Relaxed structures from a DFT study of Sn on Si's site at the Frank partial of vacancy type in Si (Fd-3m)

They can include metastable forms and reference structures, such as a clean host or a free molecule. Learned potentials proposed many of the starting structures, and made any amorphous part.

The defect in the dipole's cell (Si615Sn, charge +2), relaxed in r2SCAN:
616
Lattice="21.269 -20.057 -2.2998 19.0102 20.057 1.6686 0 0 15.3992" pbc="T T T"
Si 31.868 -7.055 -0.553
Si 34.044 -6.049 -0.585
Si 34.058 -3.654 -0.609
Si 29.586 -3.141 -0.602
Si 36.291 -2.79 -0.619
Si 23.003 -13.386 -0.362
Si 23.031 -11.035 -0.367
Si 29.718 -10.594 -0.447
Si 25.26 -10.163 -0.397
Si 25.289 -7.806 -0.397
Si 20.735 -7.305 -0.36
Si 27.481 -6.803 -0.439
Si 20.722 -4.999 -0.356
Si 27.507 -4.427 -0.425
Si 22.923 -4.222 -0.367
Si 18.586 -1.138 -0.369
Si 18.447 -17.277 -0.336
Si 20.72 -16.524 -0.345
Si 20.747 -14.174 -0.34
Si 16.19 -13.327 -0.301
Si 16.201 -10.964 -0.294
Si 18.484 -10.347 -0.33
Si 18.495 -8.027 -0.338
Si 14.02 -6.887 -0.295
Si 14.032 -4.552 -0.333
Si 16.338 -4.176 -0.348
Si 22.718 -1.944 -0.311
Si 24.821 -1.115 -0.259
Si 11.764 -9.719 -0.194
Si 11.728 -7.33 -0.163
Si 24.781 1.153 -0.151
Si 7.361 -6.055 -0.084
Si 27.035 1.478 -0.107
Si 7.392 -3.637 -0.043
Si 9.661 -2.889 -0.048
Si 2.827 -0.381 0.042
Si 7.315 0.442 0.126
Si 9.551 -0.35 0.24
Si 30.751 0.348 1.101
Si 32.993 -0.437 1.196
Si 30.747 -3.894 1.321
Si 32.926 -2.871 1.313
Si 13.168 -1.371 1.274
Si 39.711 -0.38 1.307
Si 37.462 0.396 1.286
Si 30.725 -6.326 1.371
Si 15.446 -1.141 1.433
Si 30.62 2.903 1.381
Si 32.892 3.652 1.37
Si 32.924 6.073 1.409
Si 26.375 -13.255 1.536
Si 26.401 -10.88 1.524
Si 28.58 -9.879 1.483
Si 28.617 -7.489 1.478
Si 24.113 -7.166 1.537
Si 26.291 -3.931 1.525
Si 15.423 1.126 1.531
Si 28.558 7.35 1.488
Si 28.523 9.74 1.519
Si 21.869 -17.286 1.577
Si 24.127 -16.488 1.569
Si 17.323 -14.128 1.616
Si 24.147 -14.126 1.56
Si 19.6 -13.429 1.59
Si 19.623 -11.091 1.591
Si 21.876 -10.329 1.563
Si 15.114 -10.1 1.639
Si 21.887 -8 1.562
Si 15.106 -7.754 1.625
Si 17.397 -7.247 1.59
Si 17.415 -4.947 1.578
Si 24.099 -4.847 1.552
Si 19.636 -4.231 1.573
Si 12.964 -3.661 1.59
Si 19.599 -1.924 1.565
Si 21.744 -1.15 1.625
Si 17.53 1.951 1.604
Si 26.265 6.912 1.618
Si 24.083 10.984 1.617
Si 24.096 13.344 1.626
Si 12.838 -10.648 1.713
Si 25.958 -1.678 1.665
Si 21.701 1.152 1.683
Si 17.358 4.231 1.679
Si 23.943 4.196 1.661
Si 12.774 4.421 1.738
Si 26.247 4.578 1.656
Si 19.557 5.01 1.669
Si 19.548 7.316 1.677
Si 14.994 7.809 1.714
Si 21.787 8.044 1.656
Si 15.028 10.169 1.717
Si 21.802 10.362 1.651
Si 17.255 11.045 1.687
Si 17.285 13.397 1.685
Si 19.54 14.189 1.664
Si 19.569 16.538 1.671
Si 21.842 17.293 1.662
Si 8.414 -6.998 1.824
Si 10.659 -6.373 1.786
Si 10.659 -3.953 1.835
Si 23.846 1.926 1.785
Si 12.806 6.8 1.755
Si 10.57 10.597 1.768
Si 3.98 -3.55 1.911
Si 6.25 -2.803 1.899
Si 4 2.802 1.943
Si 10.693 3.148 1.93
Si 6.235 3.663 1.933
Si 6.245 6.057 1.908
Si 8.422 7.058 1.876
Si 6.202 -0.39 2.026
Sn 27.731 0.143 1.998
Si 3.964 0.41 1.978
Si 10.563 0.684 2.219
Si 29.914 -0.745 3.047
Si 12.6 -0.121 3.143
Si 34.057 -3.655 3.244
Si 36.29 -2.79 3.233
Si 36.325 -0.396 3.2
Si 34.084 0.402 3.157
Si 31.866 -7.053 3.298
Si 34.043 -6.05 3.266
Si 29.628 -3.17 3.257
Si 34.037 2.818 3.278
Si 36.308 3.565 3.265
Si 29.628 3.975 3.346
Si 29.718 -10.594 3.403
Si 27.484 -6.795 3.417
Si 27.514 -4.417 3.435
Si 16.441 -1.903 3.377
Si 29.629 6.396 3.39
Si 31.875 7.019 3.352
Si 18.448 -17.277 3.515
Si 20.721 -16.524 3.505
Si 20.748 -14.174 3.51
Si 23.004 -13.386 3.489
Si 16.193 -13.324 3.55
Si 23.032 -11.034 3.484
Si 18.486 -10.344 3.521
Si 25.262 -10.162 3.456
Si 18.497 -8.025 3.513
Si 25.291 -7.804 3.455
Si 20.738 -7.302 3.492
Si 20.726 -4.994 3.496
Si 14.032 -4.552 3.516
Si 16.338 -4.176 3.502
Si 22.928 -4.216 3.489
Si 18.586 -1.139 3.48
Si 18.536 1.164 3.532
Si 14.216 1.582 3.451
Si 25.176 7.781 3.548
Si 25.172 10.123 3.534
Si 27.449 10.67 3.461
Si 16.203 -10.961 3.556
Si 14.02 -6.887 3.555
Si 22.742 -1.936 3.559
Si 24.857 -1.115 3.621
Si 20.679 1.939 3.594
Si 27.319 3.731 3.607
Si 13.976 3.871 3.639
Si 20.65 4.246 3.59
Si 16.163 4.824 3.612
Si 22.868 4.968 3.586
Si 16.162 7.151 3.631
Si 22.887 7.266 3.578
Si 18.387 8 3.606
Si 18.406 10.332 3.607
Si 13.886 10.887 3.647
Si 20.659 11.103 3.58
Si 13.914 13.264 3.638
Si 20.686 13.441 3.584
Si 16.14 14.137 3.613
Si 22.962 14.144 3.558
Si 16.163 16.5 3.607
Si 18.42 17.301 3.599
Si 11.764 -9.718 3.656
Si 11.728 -7.329 3.687
Si 24.846 1.153 3.73
Si 11.669 7.493 3.691
Si 11.708 9.884 3.688
Si 7.36 -6.054 3.765
Si 7.392 -3.637 3.806
Si 9.661 -2.889 3.801
Si 9.549 3.895 3.848
Si 9.562 6.326 3.8
Si 2.827 -0.38 3.892
Si 0.578 0.395 3.87
Si 7.368 2.877 3.861
Si 7.314 0.442 3.975
Si 9.549 -0.349 4.089
Si 27.099 1.477 4.05
Si 30.788 0.37 4.992
Si 13.168 -1.371 5.123
Si 33.01 -0.436 5.081
Si 37.462 0.395 5.136
Si 30.729 -6.334 5.231
Si 30.754 -3.908 5.193
Si 32.929 -2.873 5.172
Si 39.712 -0.38 5.156
Si 30.634 2.912 5.229
Si 32.902 3.656 5.222
Si 28.581 -9.881 5.334
Si 28.618 -7.493 5.331
Si 15.446 -1.14 5.282
Si 32.929 6.075 5.261
Si 28.556 7.353 5.339
Si 21.869 -17.286 5.428
Si 24.127 -16.488 5.419
Si 24.148 -14.127 5.411
Si 19.603 -13.424 5.44
Si 26.375 -13.256 5.386
Si 19.628 -11.085 5.441
Si 26.402 -10.881 5.375
Si 21.882 -10.318 5.413
Si 21.899 -7.986 5.412
Si 17.396 -7.248 5.441
Si 24.127 -7.14 5.387
Si 17.413 -4.949 5.428
Si 24.123 -4.813 5.403
Si 19.633 -4.232 5.423
Si 26.314 -3.861 5.382
Si 12.964 -3.661 5.439
Si 19.593 -1.926 5.415
Si 15.424 1.127 5.38
Si 28.523 9.742 5.369
Si 17.327 -14.125 5.467
Si 15.112 -10.101 5.489
Si 15.105 -7.756 5.475
Si 26.072 -1.573 5.548
Si 21.736 -1.15 5.478
Si 21.684 1.153 5.53
Si 17.531 1.952 5.452
Si 17.357 4.232 5.528
Si 23.944 4.191 5.51
Si 26.243 4.605 5.52
Si 19.557 5.011 5.518
Si 26.259 6.932 5.478
Si 19.548 7.317 5.526
Si 21.786 8.045 5.505
Si 21.801 10.363 5.5
Si 17.254 11.046 5.536
Si 24.082 10.985 5.467
Si 24.095 13.345 5.475
Si 17.285 13.398 5.535
Si 19.54 14.189 5.513
Si 19.569 16.539 5.52
Si 21.841 17.294 5.511
Si 12.836 -10.65 5.563
Si 10.659 -6.372 5.637
Si 23.827 1.92 5.626
Si 12.773 4.422 5.587
Si 12.806 6.801 5.604
Si 14.993 7.81 5.563
Si 15.027 10.17 5.566
Si 10.569 10.598 5.619
Si 8.414 -6.997 5.674
Si 10.66 -3.953 5.684
Si 6.25 -2.802 5.748
Si 8.422 7.058 5.725
Si 3.979 -3.549 5.76
Si 3.964 0.41 5.828
Si 4 2.802 5.793
Si 10.692 3.148 5.779
Si 6.235 3.663 5.783
Si 6.245 6.057 5.758
Si 6.202 -0.389 5.876
Si 27.684 0.129 5.931
Si 10.562 0.684 6.068
Si 29.731 -0.675 6.828
Si 12.598 -0.12 6.991
Si 34.11 0.405 7.021
Si 34.046 -6.051 7.118
Si 34.06 -3.657 7.099
Si 29.598 -3.145 7.099
Si 36.293 -2.791 7.086
Si 36.341 -0.398 7.058
Si 34.043 2.819 7.131
Si 36.312 3.568 7.116
Si 31.871 -7.059 7.154
Si 16.439 -1.904 7.227
Si 29.625 3.969 7.193
Si 29.625 6.392 7.238
Si 31.872 7.017 7.201
Si 23.004 -13.384 7.339
Si 23.033 -11.033 7.334
Si 29.719 -10.595 7.254
Si 25.261 -10.16 7.304
Si 25.292 -7.801 7.305
Si 20.738 -7.302 7.341
Si 27.482 -6.795 7.266
Si 20.727 -4.995 7.345
Si 27.513 -4.417 7.283
Si 22.928 -4.218 7.336
Si 18.583 -1.138 7.33
Si 14.213 1.583 7.298
Si 27.448 10.671 7.311
Si 18.45 -17.277 7.366
Si 20.722 -16.523 7.356
Si 20.749 -14.173 7.36
Si 16.191 -13.325 7.399
Si 16.203 -10.963 7.406
Si 18.485 -10.345 7.371
Si 18.498 -8.025 7.362
Si 14.018 -6.888 7.405
Si 14.031 -4.553 7.366
Si 16.337 -4.176 7.352
Si 22.748 -1.939 7.401
Si 18.532 1.164 7.382
Si 20.674 1.942 7.445
Si 27.318 3.681 7.433
Si 20.648 4.247 7.44
Si 22.866 4.967 7.434
Si 22.886 7.265 7.427
Si 25.172 7.79 7.404
Si 25.171 10.13 7.388
Si 20.658 11.104 7.43
Si 20.685 13.442 7.433
Si 22.961 14.146 7.407
Si 18.421 17.301 7.448
Si 11.762 -9.72 7.505
Si 11.727 -7.33 7.536
Si 24.856 -1.109 7.466
Si 13.975 3.872 7.488
Si 16.161 4.825 7.461
Si 16.161 7.152 7.48
Si 11.669 7.493 7.541
Si 18.386 8.001 7.454
Si 11.708 9.884 7.539
Si 18.405 10.333 7.457
Si 13.886 10.886 7.497
Si 13.915 13.263 7.489
Si 16.141 14.137 7.463
Si 16.164 16.5 7.458
Si 7.36 -6.053 7.615
Si 24.824 1.157 7.573
Si 9.563 6.326 7.65
Si 7.392 -3.636 7.656
Si 9.661 -2.889 7.651
Si 2.827 -0.38 7.741
Si 0.578 0.395 7.72
Si 7.369 2.877 7.711
Si 9.549 3.896 7.698
Si 7.315 0.443 7.825
Si 27.102 1.393 7.779
Si 9.55 -0.349 7.939
Si 30.741 0.363 8.8
Si 32.978 -0.431 8.909
Si 30.741 -3.889 9.031
Si 32.921 -2.868 9.017
Si 13.164 -1.37 8.972
Si 39.718 -0.38 9.009
Si 37.472 0.396 8.992
Si 30.725 -6.321 9.076
Si 15.442 -1.14 9.13
Si 30.627 2.906 9.076
Si 32.896 3.654 9.071
Si 32.926 6.073 9.11
Si 26.375 -13.255 9.236
Si 26.402 -10.879 9.224
Si 28.581 -9.878 9.184
Si 28.618 -7.488 9.18
Si 24.125 -7.141 9.236
Si 26.311 -3.862 9.229
Si 15.418 1.127 9.227
Si 28.556 7.35 9.187
Si 28.522 9.739 9.218
Si 21.871 -17.286 9.277
Si 24.128 -16.487 9.268
Si 17.325 -14.126 9.316
Si 24.148 -14.125 9.26
Si 19.602 -13.425 9.289
Si 19.627 -11.086 9.29
Si 21.882 -10.319 9.263
Si 15.112 -10.101 9.338
Si 21.898 -7.987 9.261
Si 15.105 -7.756 9.324
Si 17.396 -7.248 9.289
Si 17.414 -4.949 9.277
Si 24.121 -4.814 9.251
Si 19.633 -4.231 9.272
Si 12.963 -3.661 9.289
Si 19.597 -1.925 9.261
Si 21.741 -1.149 9.321
Si 17.524 1.954 9.3
Si 26.263 6.911 9.316
Si 21.8 10.364 9.349
Si 24.08 10.992 9.316
Si 24.094 13.35 9.325
Si 12.837 -10.65 9.412
Si 26.062 -1.575 9.395
Si 21.685 1.152 9.377
Si 17.355 4.233 9.376
Si 23.942 4.193 9.36
Si 12.774 4.421 9.437
Si 26.248 4.576 9.351
Si 19.554 5.013 9.367
Si 19.546 7.319 9.375
Si 14.994 7.81 9.414
Si 21.784 8.045 9.354
Si 15.028 10.169 9.417
Si 17.254 11.045 9.387
Si 17.285 13.397 9.385
Si 19.54 14.189 9.363
Si 19.569 16.539 9.371
Si 21.841 17.294 9.361
Si 8.414 -6.999 9.524
Si 10.659 -6.373 9.486
Si 10.659 -3.954 9.534
Si 23.826 1.923 9.476
Si 12.806 6.801 9.454
Si 10.571 10.594 9.472
Si 3.98 -3.549 9.611
Si 6.25 -2.802 9.598
Si 4.001 2.802 9.643
Si 10.693 3.148 9.63
Si 6.235 3.663 9.633
Si 6.245 6.056 9.609
Si 8.422 7.057 9.576
Si 6.202 -0.39 9.726
Si 27.679 0.127 9.735
Si 3.964 0.41 9.678
Si 10.564 0.684 9.918
Si 29.719 -0.671 10.663
Si 12.6 -0.121 10.843
Si 34.054 -3.653 10.945
Si 29.592 -3.14 10.947
Si 36.289 -2.789 10.934
Si 36.327 -0.396 10.9
Si 34.088 0.403 10.856
Si 31.867 -7.052 11
Si 34.043 -6.049 10.966
Si 34.038 2.818 10.979
Si 36.309 3.567 10.965
Si 29.623 3.97 11.04
Si 29.72 -10.596 11.102
Si 27.481 -6.794 11.115
Si 27.509 -4.415 11.13
Si 16.436 -1.905 11.074
Si 29.625 6.392 11.087
Si 31.871 7.017 11.05
Si 18.448 -17.277 11.214
Si 20.721 -16.523 11.205
Si 20.748 -14.173 11.209
Si 23.004 -13.384 11.188
Si 16.191 -13.326 11.248
Si 23.032 -11.033 11.183
Si 18.484 -10.345 11.22
Si 25.261 -10.16 11.154
Si 18.496 -8.026 11.211
Si 25.292 -7.801 11.154
Si 20.737 -7.303 11.19
Si 20.724 -4.997 11.193
Si 14.031 -4.553 11.215
Si 16.337 -4.176 11.201
Si 22.925 -4.219 11.184
Si 22.74 -1.941 11.249
Si 18.579 -1.138 11.174
Si 18.523 1.164 11.227
Si 14.217 1.582 11.151
Si 25.171 7.789 11.237
Si 25.17 10.129 11.23
Si 27.448 10.67 11.16
Si 16.202 -10.963 11.255
Si 14.018 -6.888 11.254
Si 24.848 -1.113 11.312
Si 20.662 1.942 11.285
Si 27.317 3.682 11.275
Si 13.975 3.871 11.339
Si 20.645 4.248 11.287
Si 16.162 4.824 11.312
Si 22.862 4.97 11.282
Si 16.161 7.151 11.331
Si 22.884 7.267 11.275
Si 18.386 8 11.306
Si 18.406 10.332 11.307
Si 13.887 10.885 11.348
Si 20.659 11.103 11.28
Si 13.916 13.262 11.34
Si 20.686 13.441 11.284
Si 16.142 14.136 11.314
Si 22.962 14.146 11.259
Si 16.165 16.499 11.31
Si 18.422 17.301 11.3
Si 11.763 -9.719 11.354
Si 11.727 -7.33 11.386
Si 24.82 1.152 11.419
Si 11.67 7.491 11.392
Si 11.71 9.881 11.391
Si 7.36 -6.055 11.465
Si 7.392 -3.637 11.506
Si 9.661 -2.89 11.501
Si 9.55 3.894 11.548
Si 9.563 6.325 11.5
Si 2.83 -0.381 11.593
Si 0.583 0.395 11.572
Si 27.098 1.39 11.583
Si 7.369 2.877 11.561
Si 7.315 0.442 11.675
Si 9.551 -0.35 11.789
Si 30.736 0.363 12.645
Si 13.169 -1.371 12.824
Si 32.974 -0.431 12.754
Si 37.466 0.396 12.834
Si 30.724 -6.321 12.924
Si 30.736 -3.887 12.879
Si 32.918 -2.868 12.866
Si 39.714 -0.38 12.855
Si 30.624 2.906 12.923
Si 32.894 3.654 12.919
Si 28.581 -9.881 13.031
Si 28.619 -7.493 13.026
Si 15.447 -1.141 12.982
Si 32.925 6.073 12.959
Si 28.556 7.35 13.037
Si 21.869 -17.286 13.126
Si 24.127 -16.488 13.118
Si 24.148 -14.126 13.109
Si 19.601 -13.425 13.139
Si 26.375 -13.256 13.085
Si 19.626 -11.087 13.139
Si 26.402 -10.881 13.073
Si 21.881 -10.32 13.112
Si 21.896 -7.988 13.11
Si 17.395 -7.249 13.139
Si 24.124 -7.142 13.085
Si 17.411 -4.95 13.127
Si 24.117 -4.816 13.099
Si 19.631 -4.233 13.12
Si 26.306 -3.863 13.076
Si 12.964 -3.661 13.139
Si 19.583 -1.928 13.107
Si 15.424 1.127 13.081
Si 28.523 9.739 13.068
Si 17.324 -14.126 13.165
Si 15.112 -10.101 13.188
Si 15.104 -7.756 13.173
Si 26.057 -1.575 13.238
Si 21.723 -1.15 13.162
Si 21.664 1.151 13.217
Si 17.532 1.951 13.155
Si 17.357 4.231 13.228
Si 23.937 4.194 13.206
Si 26.237 4.605 13.176
Si 19.556 5.01 13.218
Si 26.258 6.93 13.153
Si 19.548 7.316 13.226
Si 21.786 8.044 13.205
Si 21.801 10.362 13.2
Si 17.255 11.045 13.237
Si 24.083 10.984 13.166
Si 24.095 13.344 13.175
Si 17.287 13.396 13.236
Si 19.541 14.189 13.214
Si 19.571 16.538 13.221
Si 21.843 17.294 13.212
Si 12.837 -10.649 13.262
Si 10.659 -6.373 13.336
Si 23.8 1.924 13.308
Si 12.775 4.42 13.288
Si 12.807 6.799 13.305
Si 14.994 7.809 13.264
Si 15.029 10.168 13.267
Si 10.569 10.598 13.319
Si 8.414 -6.999 13.373
Si 10.66 -3.953 13.384
Si 6.25 -2.803 13.448
Si 8.423 7.057 13.425
Si 3.98 -3.55 13.461
Si 27.681 0.126 13.537
Si 3.965 0.41 13.529
Si 4.001 2.802 13.493
Si 10.693 3.147 13.48
Si 6.235 3.663 13.483
Si 6.245 6.056 13.458
Si 6.203 -0.39 13.576
Si 10.563 0.683 13.768
Si 29.709 -0.674 14.509
Si 36.332 -0.397 14.747
Si 12.6 -0.121 14.693
Si 34.096 0.406 14.696
Si 34.037 2.819 14.827
Si 36.308 3.567 14.814
Si 16.442 -1.903 14.928
Si 29.625 3.97 14.89
Si 29.629 6.393 14.938
Si 31.873 7.019 14.9
Si 14.216 1.582 15.001
Si 27.449 10.669 15.01
Si 18.537 1.164 15.085
Si 20.681 1.939 15.148
Si 27.308 3.746 15.099
Si 20.649 4.245 15.14
Si 22.866 4.968 15.134
Si 22.887 7.266 15.126
Si 25.177 7.778 15.095
Si 25.173 10.122 15.084
Si 20.659 11.102 15.13
Si 20.686 13.44 15.134
Si 22.962 14.144 15.108
Si 18.422 17.301 15.148
Si 13.976 3.87 15.189
Si 16.163 4.823 15.163
Si 16.162 7.151 15.182
Si 11.669 7.492 15.241
Si 18.387 7.999 15.156
Si 11.709 9.883 15.238
Si 18.407 10.332 15.157
Si 13.886 10.886 15.197
Si 13.915 13.263 15.188
Si 16.141 14.137 15.163
Si 16.165 16.5 15.156
Si 9.563 6.326 15.349
Si 0.578 0.395 15.42
Si 7.369 2.877 15.411
Si 9.549 3.895 15.398
